VCrMnGe (F-43m), -1.2% uniaxial strain parallel to [110] by GGA-PBEsol (remark: doubtful) -> element-resolved orbital moment for the most magnetic element 0.012 μ_B, energy relative to the unstrained structure 1.483 meV per atom, uniaxial tensile stress (negative in compression) -3.141 GPa
Rh2CoBi (I4/mmm) by WC -> element-resolved orbital moment for the most magnetic element 0.165 μ_B
TiCrIrZn (F-43m) by WC -> element-resolved orbital moment for the most magnetic element 0.046 μ_B
CrCu2ZnN (P4/mmm), (001) in-plane biaxial strain of -4.5% by r2SCAN meta-GGA (remark: doubtful) -> element-resolved orbital moment for the most magnetic element -0.012 μ_B, energy relative to the unstrained structure 46.62 meV per atom, mean in-plane stress σ∥ (positive = tensile) -15.84 GPa
CrMn2Co (Fm-3m), +0.8% biaxial strain in the (110) plane by GGA-PBEsol (remark: doubtful) -> element-resolved orbital moment for the most magnetic element 0.013 μ_B, energy relative to the unstrained structure 1.549 meV per atom, mean in-plane stress σ∥ (positive = tensile) 3.015 GPa
CoPt4 (I4/mmm) by GGA-PBEsol -> element-resolved orbital moment for the most magnetic element 0.063 μ_B, Poisson's ratio (Voigt–Reuss–Hill average) 0.349, polycrystalline longitudinal sound velocity 4.485 km s⁻¹, polycrystalline transverse sound velocity 2.160 km s⁻¹, ΘD (elastic) 298.6 K
VAg3 (I4/mmm) by DFT-LDA (remark: not the ground state) -> element-resolved orbital moment for the most magnetic element -0.032 μ_B
SrVMnP2 (I-4m2) by rVV10 (remark: doubtful) -> element-resolved orbital moment for the most magnetic element 0.030 μ_B, Poisson's ratio (Voigt–Reuss–Hill average) 0.285, polycrystalline longitudinal sound velocity 4.835 km s⁻¹, polycrystalline transverse sound velocity 2.651 km s⁻¹, ΘD (elastic) 333.0 K
RbMnSe2 (I-4m2) by GGA-PBEsol -> element-resolved orbital moment for the most magnetic element 0.040 μ_B
Mn2CrSi (I4/mmm) by DFT-LDA (remark: doubtful) -> element-resolved orbital moment for the most magnetic element 0.005 μ_B, Poisson's ratio (Voigt–Reuss–Hill average) 0.387, polycrystalline longitudinal sound velocity 6.735 km s⁻¹, polycrystalline transverse sound velocity 2.893 km s⁻¹, ΘD (elastic) 443.4 K
VFeRhPt (Pmmm), under 12 GPa pressure by GGA-PBEsol (remark: doubtful) -> element-resolved orbital moment for the most magnetic element 0.056 μ_B
D03-ordered Fe3Al, uniaxial strain ∥ [110]: +1.5%, transverse dimensions constant by DFT-LDA -> element-resolved orbital moment for the most magnetic element 0.041 μ_B, energy relative to the unstrained structure 2.744 meV per atom, uniaxial tensile stress (negative in compression) 5.505 GPa
VMnAl2 (P4/mmm), (001) in-plane biaxial strain of +3% by GGA-PBEsol -> element-resolved orbital moment for the most magnetic element 0.029 μ_B, energy relative to the unstrained structure 8.663 meV per atom, mean in-plane stress σ∥ (positive = tensile) 4.192 GPa
CaCrRh2 (P4/mmm), under 6 GPa pressure by GGA-PBEsol -> element-resolved orbital moment for the most magnetic element 0.026 μ_B
Pd6NiBi (P4/mmm) by DFT-LDA -> element-resolved orbital moment for the most magnetic element 0.068 μ_B, Poisson's ratio (Voigt–Reuss–Hill average) 0.394, polycrystalline longitudinal sound velocity 4.406 km s⁻¹, polycrystalline transverse sound velocity 1.842 km s⁻¹, ΘD (elastic) 252.8 K
CoAu3 (I4/mmm) by GGA-PBEsol (remark: not the ground state) -> element-resolved orbital moment for the most magnetic element 0.089 μ_B, G_VRH 32.22 GPa, Hill-averaged Young's modulus 91.11 GPa, elastic stiffness constant C11 195.6 GPa, elastic stiffness constant C12 168.5 GPa, elastic stiffness constant C13 163.7 GPa
Ru2CoPt4Cu (P4/mmm), (001) in-plane biaxial strain of -1.5% by r2SCAN meta-GGA (remark: doubtful) -> element-resolved orbital moment for the most magnetic element 0.077 μ_B, energy relative to the unstrained structure 5.588 meV per atom, mean in-plane stress σ∥ (positive = tensile) -4.380 GPa
MnCo2In3 (P4/mmm) by r2SCAN meta-GGA (remark: doubtful) -> element-resolved orbital moment for the most magnetic element 0.015 μ_B
FeAgCu2 (I-4m2) by GGA-PBEsol -> element-resolved orbital moment for the most magnetic element 0.075 μ_B, G_VRH 47.39 GPa, Hill-averaged Young's modulus 128.8 GPa, elastic stiffness constant C11 181.9 GPa, elastic stiffness constant C12 138.1 GPa, elastic stiffness constant C13 137.9 GPa
RhCo2Ni (Pmm2), +1.5% biaxial strain in the (001) plane by GGA-PBEsol -> element-resolved orbital moment for the most magnetic element 0.077 μ_B, energy relative to the unstrained structure 6.379 meV per atom, mean in-plane stress σ∥ (positive = tensile) 6.169 GPa
inverse Heusler Fe2CoSi (F-43m), +3% biaxial strain in the (001) plane, other dimensions held by GGA-PBEsol -> element-resolved orbital moment for the most magnetic element 0.034 μ_B, energy relative to the unstrained structure 28.61 meV per atom, mean in-plane stress σ∥ (positive = tensile) 13.68 GPa
FeCoAl (I4mm) by WC -> element-resolved orbital moment for the most magnetic element 0.059 μ_B
Mn3FeCo4 (P4/mmm) by rVV10 -> element-resolved orbital moment for the most magnetic element 0.014 μ_B, Poisson's ratio (Voigt–Reuss–Hill average) 0.270, polycrystalline longitudinal sound velocity 6.438 km s⁻¹, polycrystalline transverse sound velocity 3.612 km s⁻¹, ΘD (elastic) 526.5 K
TiCo2Ni (I-4m2) by GGA-PBEsol -> element-resolved orbital moment for the most magnetic element 0.051 μ_B